Simulation summary

Compound  System  Functional  Remark  Transition-state energy referenced to the vapor-phase reactant [eV]
step Mo(C₆H₆)₂* → Mo(cyclo[CCHCHCHCHCH])(C₆H₆)* + H* on Mo(110) at a CO precoverage of 9.1 × 10¹⁴ cm⁻²  in-plane cell area 1.75 nm²  optB88-vdW//rev-vdW-DF2  the same calculation in rev-vdW-DF2 missed its lab check on clean surfaces' barriers; the barrier may be too low, as DFT didn't follow the whole path; any barrier to entering the layer is left out; DFT didn't follow the whole path  -1.44